When Cu2 Ge1 S4 Zn1 [Pmn2_1] (12 GPa) is calculated with PBEsol, the mean atomic volume is 16.3 Å^3/atom. We ran HSE06 on Ca5 Mg1 S1 Te5 [Cm] (+1.5% (100) biaxial strain) and found that its mean atomic volume is 30.6 Å^3/atom. We ran PBEsol on Hf1 O1 Zr2 [C2] (at p = 3 GPa) and found that its average DOS within approximately ±0.2 eV of the Fermi level is 0.638 states/eV per atom. We ran HSE06 on Pd1 Sr5 [P4/mmm] and found that its lowest zone-centre optic mode frequency (negative when imaginary) is 28.75 cm-1. We ran LDA on Zr3NbAl2C2 [P3m1] (+2% biaxial strain in the (0001) plane, other dimensions held) and found that its average DOS within approximately ±0.2 eV of the Fermi level is 0.393 states/eV per atom. We ran PBEsol on As1 B1 O5 Zn1 [P3<sub>1</sub>21] and found that its conduction-band effective mass is 0.33 m₀. When RhAgCu5Al [Pmm2] (+2.25% shear strain between [010] and [001]) is calculated with PBEsol+DMFT, the largest lasting magnetic moment of any d shell in the paramagnetic regime is 0.099 μ_B, the largest instantaneous d-shell magnetic moment is 1.117 μ_B and the quasiparticle mass renormalization is 1.087. We ran WC on Al3 Co3 Ni2 Ti2 [P4mm] (at p = 8 GPa) and found that its theoretical bandgap energy is 0.00 eV. When Al1 Pd2 Pt1 [P4/mmm] is calculated with LDA, the average DOS within approximately ±0.2 eV of the Fermi level is 0.769 states/eV per atom and the mean magnitude of the group velocity on the Fermi surface is 3.737 10⁵ m/s. When N2 O1 Zr2 [I4/mmm] (+3% (100) biaxial strain) is calculated with HSE06, the theoretical bandgap energy is 2.97 eV. We ran HSE06 on CdB2O4 [I4/m] (-2.4% uniaxial strain along [001]) and found that its conduction-band effective mass is 0.63 m₀. We ran LDA on Ir1 Si2 [Fm-3m] and found that its C<sub>44</sub> is 33.76 GPa, its ν (Hill average) is 0.439, its longitudinal sound velocity v<sub>l</sub> (polycrystalline) is 4.969 km s⁻¹, its v<sub>t</sub> (polycrystal) is 1.643 km s⁻¹ and its Debye temperature (elastic) is 225.4 K. We ran LDA on C<sub>10</sub>H<sub>8</sub>N<sub>2</sub> [P2<sub>1</sub>/c] (at p = 4.5 GPa) and found that its conduction-band effective mass is 3.76 m₀. We ran HSE06 on Au3 In2 Ni4 [C2/m] and found that its mean atomic volume is 14.8 Å^3/atom. When Fe4 Pd1 Pt1 [F-43m] (+2% uniaxial strain parallel to [001]) is calculated with LDA, the net spin moment is 1.61 μB/atom. We ran optPBE-vdW on Ta2N [P-31m] (-1.2% uniaxial strain along [1-100]) and found that its average DOS within approximately ±0.2 eV of the Fermi level is 0.360 states/eV per atom, its strain-induced change in total energy is 2.045 meV/atom and its uniaxial normal stress (compression negative) is -3.865 GPa.